First-principles data

Within DFT-LDA, Ti3Ru intermetallic (space group P4/mmm) is found to have an average DOS within approximately ±0.2 eV of the Fermi level of 1.230 states/eV per atom and a mean Fermi velocity ⟨vF⟩ of 2.985 10⁵ m/s. La4Ag3Zn intermetallic (space group P4/mmm) was studied in optB88-vdW, where its average DOS within approximately ±0.2 eV of the Fermi level equals 1.071 states/eV per atom. Within r²SCAN, ordered Sn0.3Si0.7 (space group I-4m2) (uniaxially strained by +1.5% along [110]) (remark: doubtful: the average over energy may be far from the value at the Fermi level itself, and can even change the other way) is found to have an average DOS within approximately ±0.2 eV of the Fermi level of 0.119 states/eV per atom. Within r²SCAN, GaAl2PBi2 (space group P3m1) is found to have an average DOS within approximately ±0.2 eV of the Fermi level of 0.075 states/eV per atom. Within rVV10, WNbSSe3 (space group P3m1) ((0001) biaxial strain, ε = -0.8%) is found to have an average DOS within approximately ±0.2 eV of the Fermi level of 0.556 states/eV per atom, an energy relative to the unstrained structure of 1.816 meV/atom and a direction-averaged in-plane stress σip (positive for tension) of -1.647 GPa. Mg3YCu4 intermetallic (space group P4/mmm) was studied in GGA-PBEsol, where its average DOS within approximately ±0.2 eV of the Fermi level equals 0.496 states/eV per atom, its Voigt–Reuss–Hill shear modulus equals 31.38 GPa, its Young's modulus (Voigt–Reuss–Hill average) equals 82.67 GPa, its elastic stiffness constant C11 equals 140.2 GPa, its elastic stiffness constant C12 equals 23.79 GPa and its elastic stiffness constant C13 equals 61.71 GPa. yttrium lutetium mercury oxide (YLuHgO2) (space group I4mm) was studied in optPBE-vdW, where its average DOS within approximately ±0.2 eV of the Fermi level equals 0.218 states/eV per atom. platinum germanide (Pt3Ge2) (space group P-3m1) was studied in HSE (remark: doubtful: the cells may differ in a second way, such as a distortion that only some of them made, so their differences needn't come from the stated change), where its average DOS within approximately ±0.2 eV of the Fermi level equals 0.322 states/eV per atom. barium aluminum silver germanide (BaAlAgGe2) (space group I-4m2) was studied in HSE, where its average DOS within approximately ±0.2 eV of the Fermi level equals 0.191 states/eV per atom. TiCo2Al2 intermetallic (space group I4/mmm) (external pressure of 6 GPa) was studied in r2SCAN-L, where its average DOS within approximately ±0.2 eV of the Fermi level equals 0.763 states/eV per atom, its spin polarisation in the vicinity of the Fermi level equals -21.62 % and its maximum site-projected spin moment equals 1.358 μB. Within OFR2, Ti4WIr3 intermetallic (space group I4/mmm) is found to have an average DOS within approximately ±0.2 eV of the Fermi level of 0.545 states/eV per atom. Within PBEsol+U, barium lanthanum zirconium oxide (BaLaZr2O5) (space group P4/mmm) (in the unit cell of BaLaTi2O5) is found to have an average DOS within approximately ±0.2 eV of the Fermi level of 0.207 states/eV per atom.